DFT results

* C₁₃H₄BF₁₀NO₂S (P1̄, no. 2): r2SCAN+rVV10 ΔEf -0.76 eV atom⁻¹